formula; system; theory; remark; classical capture barrier from the configuration-coordinate curves (electron capture at charge -2) [eV]; Marcus capture barrier (electron capture at charge -2) [eV]
4H-SiC; complex formed by a substitutional Mg impurity at the Si site and a substitutional B impurity at the C site, on the quasi-cubic site of C and the quasi-cubic site of Si, net spin 1 μB at charge -2 and 0 μB at charge -3; DD-r²SCAN; "the pair isn't bound at some charges; such barriers missed their lab check, and real ones can be far lower"; 0.01; 0.01